DFT results

According to rev-vdW-DF2, Rh(MeCp)(chd) adsorbed on Rh(111) precovered with 1.3 (MeCp) per nm² (1.57 nm² cell, chd: 1,3-cyclohexadiene) has a d(C_ads–Rh_surf), shortest of 2.32 Å, a maximum Rh-C bond length within the adsorbate of 2.37 Å and a largest C-C bond length inside the adsorbate of 1.54 Å.